{"compound": "β-gallium oxide", "space_group": "C2/m, monoclinic", "system": "(Hf_Ga–V_O) defect complex, Ga site: 6-fold O coordination, mean distance 2.00 Å, O site: 3-fold Ga coordination, mean distance 1.87 Å, net moment 1 μB (q = +2) and 0 μB (q = +1), metastable geometry for q = +2", "method": "HSE06", "remark": "one charge is never the lowest (negative U); the pair isn't bound at some charges; such values missed their lab check", "energy released on relaxing charge state +2 from the equilibrium geometry of charge state +1 to its own [eV]": 1.28, "HR factor, q = +2, starting at the q = +1 geometry": 48, "effective phonon energy at charge +2, +2/+1 configuration coordinate [meV]": 22, "energy released on relaxing charge state +1 from the equilibrium geometry of charge state +2 to its own [eV]": 1.47, "HR factor, q = +1, starting at the q = +2 geometry": 45, "effective phonon energy at charge +1, +2/+1 configuration coordinate [meV]": 28}
{"compound": "germanium (100)-(2×1) surface with one SH group and one hydrogen atom per dimer and the groups lined up on one side of the row", "system": "band of the Ge-S stretch of SH bonded to Ge (4 modes per cell), cell covering 1.3 square nanometres", "method": "PBEsol", "intensity-weighted centroid of the harmonic frequencies [cm-1]": 375}
{"compound": "ordered AlSb₀.₇₅As₀.₂₅", "space_group": "P-43m, cubic", "system": "Agᵢ defect, atomically ordered alloy, each species in equilibrium with its pure elemental phase", "method": "r2SCAN+rVV10 with HSE06 band edges", "remark": "a lower state may be missing; not checked against measurements", "defect formation energy E^f for a mid-gap Fermi level [eV]": 1.12, "most stable charge state with the Fermi level at midgap [e]": 1}
{"compound": "InGaZnO₄ in the amorphous phase", "system": "O atom (bonded to 3 Ga; 3.43 Å from the defect) at interstitial H (charge -1; as H on metal; nearest metals Zn at 1.6 Å, In at 1.9 Å, Zn at 2.5 Å, Ga at 3.5 Å and Ga at 3.5 Å)", "method": "HSE06 on r2SCAN geometries", "remark": "such values missed their lab check; a learned potential made the glass; usually not the lowest form at this charge", "NQCC C_Q for ¹⁷O [MHz]": 4.00}
{"compound": "Zn₂SnO₄ (P₄₁₂₂) with Sb at 3.1×10²¹ cm⁻³ on 25% of Sn sites", "system": "periodic dopants in charge state q = 0, undoped lattice parameters from r2SCAN, w/o SOC", "method": "TASK on r2SCAN geometries", "remark": "not checked against measurements", "relative band velocity at E_F (doped/undoped, with the dopant-array band-folding correction)": 0.92, "retained spectral weight (unfolded band, Fermi surface) [%]": 72, "contribution of antimony orbitals to the band on the Fermi surface (FS) [%]": 26, "band weight on replaced host atom (undoped, at FS) [%]": 6.4}
{"compound": "rutile SnO2", "space_group": "P42/mnm", "system": "N on O's site next to Zn on Sn's site, in its lowest form at each charge", "method": "r2SCAN", "remark": "not checked against measurements", "V_rel (q = +2, E_F = VBM) [Å^3]": 5.6, "relaxation volume (charge state +2, electron reservoir at the CBM) [Å^3]": 22.7}
{"compound": "substitutional C on the Si site near the interface of nitrided SiO₂ on 4H-SiC(11-20)", "system": "4H-SiC side of interface 1, depth 3.7 Å, site with 4 C neighbors", "method": "TASK", "remark": "one site in one model; the same calculation in HSE06 missed its lab check", "(0/-1) charge transition level above the VBM of 4H-SiC [eV]": 2.90}
{"compound": "unmodified aluminum (111)", "system": "ordered monolayer of the thiol C7H8S (R-SH → RS* + ½ H2, R = benzyl), 4.15 molecules per square nanometre, with 2 in the computational cell", "method": "rev-vdW-DF2", "remark": "this kind of calculation missed its lab check; such tilts were far too large", "average angle between the molecular tails and the surface normal [degrees]": 25}
{"compound": "reaction Al(CH3CH(CH2)CH3)(Cp)* → Al(Cp)* + CH3CH(CH2)CH3* on Al/Cu-terminated θ-CuAl2(101)", "method": "r2SCAN+rVV10//rev-vdW-DF2", "remark": "this method puts whole depositions too far uphill", "reaction energy at infinite separation of the adsorbed species [eV]": -0.20}
{"compound": "a-InGaZnO (In:Ga:Zn = 2:3:1)", "system": "Ga atom (bonded to 4 O; 3.71 Å from the defect) at interstitial H (charge -1; as a hydroxyl; nearest metals Ga at 2.4 Å, Zn at 2.6 Å, In at 2.8 Å, Ga at 3.0 Å and Ga at 3.1 Å)", "method": "r2SCAN", "remark": "not checked against measurements; a learned potential made the glass; metals trap two of the electrons, and in HSE06 such forms are almost never as stable as charge +1; includes a lasting rearrangement of the glass; without the cell's charged background, about 0.2 eV higher per unit of positive charge; with the core hole its sign may differ", "Ga 1s BE shift (initial state only) vs. mean Ga BE of the defect-free film [eV]": 0.09, "initial-state Ga 1s core-level binding energy shift relative to the same atom in the defect-free structure [eV]": -0.26}
{"compound": "elementary step *CH₃C(O)CHC(CH₂)O → *CH₃CCHC(CH₂)O + *O on the Ni/Si-terminated (010) facet of NiSi in the cell setting with b < a < c", "method": "rev-vdW-DF2", "remark": "this method missed its lab check", "E_a from the adsorbed reactant [eV]": 1.31}
{"compound": "rhombohedral bismuth selenide", "space_group": "R-3m, rhombohedral", "system": "Mnᵢ defect", "method": "r2SCAN+rVV10", "remark": "a lower state may be missing", "number of unpaired electrons in the +2 charge state": 5, "local magnetic moment on the Mn atom in charge state +2, within its PAW sphere [Bohr magnetons]": 4.35}
{"compound": "cobalt", "space_group": "Fm-3m, cubic", "system": "under (111)[-1-12] shear, all other stress components relaxed", "method": "PBEsol", "volume strain ε_V under 1.4% applied shear strain [%]": 0.0, "volume strain ε_V under 3.5% applied shear strain [%]": 0.0, "volume strain ε_V under 7% applied shear strain [%]": 0.2, "volume strain ε_V under 10.5% applied shear strain [%]": 0.5, "volume strain ε_V under 14% applied shear strain [%]": 0.8}
{"compound": "hydroxylated α-Al₂O₃(0001) surface with 15.3 bridging OH groups per nm²", "system": "band of the antisymmetric Si-C stretch of CH3 bonded to Si (mixed with the Al-O stretch of OH bonded to two Al; rock of CH3 bonded to Si; 2 modes per cell) at the reacting site before the step O-SiMe3* + ZnEt2 → O-ZnEt* + SiMe3Et (earlier: SiMe3(NMe2) binds at O-H and loses NMe2 as HNMe2), cell covering 1.4 square nanometres", "method": "PBEsol", "mean length of the bonds involved in the stretch [Å]": 1.885}
{"compound": "O_i near the a-HfO₂/a-Al₂O₃ interface", "system": "distance to interface 2 = 0.9 Å, in a-Al₂O₃, CN(O) = 2 at q = +2, CN(Al) = 2 and CN(Hf) = 2 at q = -2", "method": "TASK", "remark": "one site in one model; the glass itself may hold the carrier; the defect moves or rebonds away from this site; not converged with the cell's size; the same calculation in HSE06 missed its lab check", "E_t − E_v (0/-2), a-HfO₂ [eV]": 0.82}
{"compound": "vacancy-compensated Y-doped Pca2₁ HfO₂, Y on 6.25% of cation sites and vacancies on 1.56% of O sites", "system": "uniform switching through the tetragonal structure, (111) film, ε_biax = 0%, one quasirandom Hf₃₀Y₂O₆₃ cell", "method": "r2SCAN", "remark": "the same calculation in r2SCAN+rVV10 missed its lab check; real films switch at far lower fields", "E_c,int from the path's maximum slope, forward direction [MV/cm]": 14.5, "theoretical intrinsic coercivity from the steepest slope of the polarization-reversal path, backward [MV/cm]": 13.2}